Compound & Symmetry & Case & Theory & Remark & Calculated electronic band gap [eV] \\
\hline
RhTeS2 & C2/m & - & SCAN+rVV10 & - & 0.00 \\
LaPdCuZn & R3m & - & mBEEF & - & 0.00 \\
LuAlWO6 & P312 & - & HISS & - & 5.24 \\
diindium pentatelluride & I4/m & - & DFT (PBEsol) & - & 0.73 \\
MgZn5S6 & P3m1 & - & LDA (VWN) & - & 1.98 \\
CaCoOS & Cmc21 & +1.5% shear deformation between [010] and [100] & DFT (PBEsol) & doubtful: the gap is so narrow that the bands may be crossed or inverted & 0.04 \\
lead sesquioxide & P21/c & P = 8 GPa & r2SCAN50 & - & 4.41 \\
Au2CuSiTe4 & I-4 & - & hybrid DFT (HSE06) & - & 0.00 \\